Calculated properties

Formula; Case; Functional; Remark; Result
wurtzite AlN:In with 16.7% cation substitution and In columns running along the c axis; zero stress, Al40In8N48 supercell, homogeneous polarization switching via the layered hexagonal phase; DFT-r2SCAN; not checked against measurements; "energy barrier for polarization reversal 338.5 meV per formula unit; end-point energy difference of the switching path (final minus initial) at fixed dopant arrangement 0.0 meV per formula unit; half of the polarisation reversal 2P_s along the c-axis 129.0 μC/cm2"
Hf0.5Zr0.5O2:Lu (Pca2₁, 12.5% cation-site substitution, 3.12% of O sites vacant for charge balance); zero external stress, single Hf14Zr14Lu4O62 SQS cell, lowest-lying free (unconstrained) switching path found, 32-f.u. cell; DFT-r2SCAN; not checked against measurements; energy barrier for polarization reversal 27.1 meV per formula unit
ZnO (wurtzite, P6_3mc); uniform switching path through layered-hexagonal, (0001) film, ε_biax = +1%; RPA@r2SCAN on r2SCAN+rVV10 geometries; not checked against measurements; energy barrier for polarization reversal 222.1 meV per formula unit
polar orthorhombic (Pca21) HfO2 with La on 6.25% of the cation sites and Nb on 6.25% of the cation sites; at zero stress, one Hf28La2Nb2O64 SQS realization, spatially uniform switching, roles of polar and spacer layers exchanged; DFT-PBEsol; "not checked against measurements; another path to the same state is lower"; energy barrier for polarization reversal 66.4 meV per formula unit
cerium-doped Hf0.5Zr0.5O2 in the polar Pca2_1 phase, Ce on 6.25% of cation sites; film orientation (111), biaxial strain -2%, one Hf15Zr15Ce2O64 SQS, switching path: uniform, via tetragonal; HSE06 on r2SCAN+rVV10 geometries; not checked against measurements; energy barrier for polarization reversal 43.1 meV per formula unit
Sc-doped wurtzite GaN with Sc on 41.7% of cation sites; (0001) film, +3% biaxial strain, one Ga28Sc20N48 SQS, lowest-barrier unconstrained switching path found, 48 f.u.; r2SCAN+rVV10; not checked against measurements; energy barrier for polarization reversal 50.3 meV per formula unit
polar orthorhombic (Pca21) HfO2 with Sc on 6.25% of the cation sites and Ta on 6.25% of the cation sites; stress-free, one quasi-random Hf28Sc2Ta2O64 cell, uniform polarization reversal with oxygen crossing the cation planes, through Pbcm; r2SCAN+rVV10; not checked against measurements; "energy barrier for polarization reversal 161.0 meV per formula unit; end-point energy difference of the switching path (final minus initial) at fixed dopant arrangement 0.6 meV per formula unit; half of the polarisation reversal 2P_s along the c-axis 68.1 μC/cm2"
wurtzite ZnO with Mg on 33.3% of the cation sites; (0001) film at -3% biaxial strain, one quasi-random Zn32Mg16O48 cell, lowest unconstrained path found for polarization reversal in 48 formula units; DFT-PBEsol; not checked against measurements; energy barrier for polarization reversal 63.1 meV per formula unit
wurtzite AlN with In on 8.33% of the cation sites, with the dopants filling whole columns along c; stress-free, Al44In4N48 cell, uniform polarization reversal through the layered hexagonal structure; DFT-r2SCAN; not checked against measurements; "energy barrier for polarization reversal 299.1 meV per formula unit; end-point energy difference of the switching path (final minus initial) at fixed dopant arrangement 0.0 meV per formula unit; half of the polarisation reversal 2P_s along the c-axis 132.3 μC/cm2"
HfO2:Ba (Pca2₁, 3.12% cation-site substitution, 1.56% of O sites vacant for charge balance); uniform switching with polar-spacer interchange, (001) film, ε_biax = +2%, one quasirandom Hf31BaO63 cell; HSE06 on r2SCAN+rVV10 geometries; not checked against measurements; energy barrier for polarization reversal 18.2 meV per formula unit
La-doped wurtzite GaN with La on 16.7% of cation sites; (0001) film with εxx = εyy = +2% in the film plane, one Ga40La8N48 SQS supercell, all dipoles reversed together via the layered hexagonal structure; DFT-PBEsol; not checked against measurements; "energy barrier for polarization reversal 367.1 meV per formula unit; end-point energy difference of the switching path (final minus initial) at fixed dopant arrangement 6.1 meV per formula unit; half of the polarisation reversal 2P_s along the c-axis 111.6 μC/cm2"
B-doped wurtzite Ga0.75Sc0.25N with B on 12.5% of cation sites; zero external stress, single Ga30Sc12B6N48 SQS cell, lowest-lying free (unconstrained) switching path found, 48-f.u. cell; DFT-PBEsol; not checked against measurements; energy barrier for polarization reversal 57.9 meV per formula unit
polar orthorhombic (Pca21) ZrO2 with Al on 12.5% of the cation sites, Ti on 6.25% of the cation sites and compensating vacancies on 3.12% of the O sites; stress-free, one quasi-random Zr26Al4Ti2O62 cell, lowest unconstrained path found for polarization reversal in 32 formula units; HSE06 on r2SCAN+rVV10 geometries; not checked against measurements; energy barrier for polarization reversal 10.4 meV per formula unit
tin-doped Hf0.5Zr0.5O2 in the polar Pca2_1 phase, Sn on 6.25% of cation sites; zero stress, single Hf15Zr15Sn2O64 SQS, homogeneous polarization switching via the tetragonal phase; HSE06 on r2SCAN+rVV10 geometries; not checked against measurements; energy barrier for polarization reversal 53.7 meV per formula unit
Hf0.5Zr0.5O2:Ga (Pca2₁, 6.25% cation-site substitution, 1.56% of O sites vacant for charge balance); uniform cation-plane-crossing switching path through Pbcm (oxygen crosses), (111) film, ε_biax = +2%, one quasirandom Hf15Zr15Ga2O63 cell; HSE06 on r2SCAN+rVV10 geometries; not checked against measurements; energy barrier for polarization reversal 189.2 meV per formula unit
ZrO2:Sr (Pca2₁, 3.12% cation-site substitution, 1.56% of O sites vacant for charge balance); uniform cation-plane-crossing switching path through Pbcm (oxygen crosses), (001) film, ε_biax = +1%, one quasirandom Zr31SrO63 cell; DFT-PBEsol; not checked against measurements; "energy barrier for polarization reversal 136.3 meV per formula unit; end-point energy difference of the switching path (final minus initial) at fixed dopant arrangement -0.1 meV per formula unit; half of the polarisation reversal 2P_s along the c-axis 65.8 μC/cm2"
polar orthorhombic (Pca21) ZrO2 with Sc on 6.25% of the cation sites and Ta on 6.25% of the cation sites; zero external stress, single Zr28Sc2Ta2O64 SQS cell, lowest-lying free (unconstrained) switching path found, 32-f.u. cell; DFT (LDA); not checked against measurements; energy barrier for polarization reversal 38.4 meV per formula unit
polar orthorhombic HfO2 (space group Pca2₁); (011) film, biaxial strain ε = 0%, uniform switching, spacer layer becoming polar and polar layer becoming spacer; DFT (LDA); not checked against measurements; "energy barrier for polarization reversal 82.4 meV per formula unit; half of the polarisation reversal 2P_s along the c-axis 56.8 μC/cm2"
polar orthorhombic (Pca21) ZrO2 with Gd on 6.25% of the cation sites and compensating vacancies on 1.56% of the O sites; (111) film at -1% biaxial strain, one quasi-random Zr30Gd2O63 cell, lowest unconstrained path found for polarization reversal in 32 formula units; HSE06 on r2SCAN+rVV10 geometries; not checked against measurements; energy barrier for polarization reversal 16.2 meV per formula unit
polar orthorhombic (Pca21) ZrO2 with Ce on 6.25% of the cation sites; (111) film at 0% biaxial strain, one quasi-random Zr30Ce2O64 cell, uniform polarization reversal with the polar and spacer layers swapping roles; r2SCAN+rVV10; not checked against measurements; "energy barrier for polarization reversal 32.1 meV per formula unit; end-point energy difference of the switching path (final minus initial) at fixed dopant arrangement 0.0 meV per formula unit; half of the polarisation reversal 2P_s along the c-axis 50.7 μC/cm2; Ps (⊥ film plane) 29.6 μC/cm2"
wurtzite Ga0.75Sc0.25N with O on 12.5% of the anion sites and compensating vacancies on 4.17% of the cation sites; stress-free, one quasi-random Ga34Sc12N42O6 cell, lowest unconstrained path found for polarization reversal in 48 formula units; HSE06 on r2SCAN+rVV10 geometries; not checked against measurements; energy barrier for polarization reversal 73.5 meV per formula unit
polar orthorhombic (Pca21) ZrO2 with Gd on 6.25% of the cation sites and Ta on 6.25% of the cation sites; σ = 0, Zr28Gd2Ta2O64 SQS (one configuration), homogeneous P reversal through Pbcm, O anions traversing the metal planes; DFT (LDA); not checked against measurements; "energy barrier for polarization reversal 126.2 meV per formula unit; end-point energy difference of the switching path (final minus initial) at fixed dopant arrangement -0.2 meV per formula unit; half of the polarisation reversal 2P_s along the c-axis 66.2 μC/cm2"
vacancy-compensated HfO2:La (space group Pca21, 6.25 at.% La on a cation basis, 1.56% of O sites empty, dopants filling neighboring cation planes ⊥ c in turn); mechanically free Hf30La2O63 cell, single-domain switching by way of Pbcm, oxygen traversing the cation layers; DFT-PBEsol; not checked against measurements; "energy barrier for polarization reversal 144.7 meV per formula unit; end-point energy difference of the switching path (final minus initial) at fixed dopant arrangement -0.1 meV per formula unit; half of the polarisation reversal 2P_s along the c-axis 64.0 μC/cm2"
polar orthorhombic (Pca21) HfO2 with Gd on 3.12% of the cation sites and Nb on 3.12% of the cation sites; zero external stress, single Hf30GdNbO64 SQS cell, lowest-lying free (unconstrained) switching path found, 32-f.u. cell; DFT (LDA); not checked against measurements; energy barrier for polarization reversal 57.2 meV per formula unit
ZrO2:Ba (Pca2₁, 9.38% cation-site substitution, 4.69% of O sites vacant for charge balance); zero external stress, single Zr29Ba3O61 SQS cell, lowest-lying free (unconstrained) switching path found, 32-f.u. cell; DFT-PBEsol; "not checked against measurements; the polar phase is strongly distorted; the saddle is unconfirmed"; energy barrier for polarization reversal 24.5 meV per formula unit
cerium-doped Hf0.5Zr0.5O2 in the polar Pca2_1 phase, Ce on 9.38% of cation sites; σ = 0, Zr15Hf14Ce3O64 SQS (one configuration), homogeneous P reversal through Pbcm, O anions traversing the metal planes; DFT (LDA); not checked against measurements; "energy barrier for polarization reversal 145.8 meV per formula unit; end-point energy difference of the switching path (final minus initial) at fixed dopant arrangement 0.0 meV per formula unit; half of the polarisation reversal 2P_s along the c-axis 70.2 μC/cm2"
Sc-doped polar orthorhombic (Pca2_1) Hf0.5Zr0.5O2 with Sc on 6.25% of cation sites, compensating vacancies on 1.56% and uncompensated vacancies on 1.56% of the O sites; zero external stress, single Hf15Zr15Sc2O62 SQS cell, lowest-lying free (unconstrained) switching path found, 32-f.u. cell; DFT-r2SCAN; "not checked against measurements; its saddle is one of uniform reversal; a path that begins at a vacancy wasn't tried"; energy barrier for polarization reversal 37.0 meV per formula unit
polar orthorhombic (Pca21) ZrO2; stress-free, lowest unconstrained path found for polarization reversal in 32 formula units; HSE06 on r2SCAN+rVV10 geometries; "not checked against measurements; its saddle is one of uniform reversal"; energy barrier for polarization reversal 40.9 meV per formula unit
polar orthorhombic (Pca21) HfO2 with La on 6.25% of the cation sites and W on 3.12% of the cation sites; stress-free, one quasi-random Hf29La2WO64 cell, uniform polarization reversal with oxygen crossing the cation planes, through Pbcm; DFT (LDA); not checked against measurements; "energy barrier for polarization reversal 150.2 meV per formula unit; end-point energy difference of the switching path (final minus initial) at fixed dopant arrangement 2.0 meV per formula unit; half of the polarisation reversal 2P_s along the c-axis 67.8 μC/cm2"
zinc- and tungsten-codoped wurtzite AlN, with 25% and 8.33% of cation sites occupied, respectively; stress-free, single Al32Zn12W4N48 special quasirandom structure, collective polarization reversal through the hexagonal-BN-like intermediate; r2SCAN+rVV10; "not checked against measurements; a structure wasn't relaxed in its final electronic state; an electronic state is unsure; a structure has almost no gap, so the k-mesh may be too coarse"; "energy barrier for polarization reversal 208.1 meV per formula unit; end-point energy difference of the switching path (final minus initial) at fixed dopant arrangement 20.1 meV per formula unit"
HfO2:Sc (Pca2₁, 12.5% cation-site substitution, 3.12% of O sites vacant for charge balance); zero stress, single Hf28Sc4O62 SQS, homogeneous polarization switching via the tetragonal phase; DFT (LDA); not checked against measurements; "energy barrier for polarization reversal 49.7 meV per formula unit; end-point energy difference of the switching path (final minus initial) at fixed dopant arrangement 24.2 meV per formula unit; half of the polarisation reversal 2P_s along the c-axis 45.6 μC/cm2"
wurtzite GaN with Li on 4.17% of the cation sites and Zr on 8.33% of the cation sites; stress-free, one quasi-random Ga42Zr4Li2N48 cell, lowest unconstrained path found for polarization reversal in 48 formula units; DFT (LDA); not checked against measurements; energy barrier for polarization reversal 95.1 meV per formula unit